Q: What does r2SCAN+rVV10 give for WGa31Sb24As8 (Cm, no. 8) (remark: the magnetic order is undecided)?
A: The max. atomic moment is 0.56 μ_B, the magnetic polarization J is 0.01 T and the energy by which FM order is favored over the best competing order is 0.0 meV per magnetic atom.

Task: estimate the r²SCAN result for Sc4PS3 (I4/mmm, no. 139).
Answer: surface energy of the most stable facet and termination 0.64 J/m2 and electron work function for the energetically most favorable surface orientation and termination 2.68 eV

Task: estimate the r2SCAN+rVV10 result for Y3AlN2 (P63/mmc, no. 194).
Answer: B0 111 GPa

Task: estimate the r²SCAN result for a (100)-oriented surface of spinel CdSc2Se4 (remark: may be polar).
Answer: surface energy σ 0.64 J/m2

Q: What does r²SCAN give for a (100)-oriented surface of LiTmCu4 (F-43m, no. 216) (remark: on (100), O next to Li and Tm, H to Cu and Tm)?
A: The r2SCAN activation energy for dissociation of adsorbed H2O is 0.16 eV, the EFS(H2O dissociation, adjacent fragments, r²SCAN) is -2.45 eV and the DFT-r2SCAN transition-state energy for bond cleavage in H2O is -0.864 eV.

Q: What does r²SCAN give for Gd3(BO3)2(OH)3 (Cc, no. 9) (remark: the magnetic order is undecided)?
A: The max. atomic moment is 6.90 μ_B, the magnetic polarization J is 0.48 T and the energy by which FM order is favored over the best competing order is 0.0 meV per magnetic atom.

Task: estimate the r2SCAN+rVV10 result for the (001) surface of BaIrAs2 (Cmcm).
Answer: surface energy σ 0.88 J/m2

Q: What does r2SCAN+rVV10 give for a neutral Ag vacancy in AgCdGaTe3 (C2221)?
A: The net moment change per monovacancy (ΔM_vac) is 0.00 μ_B.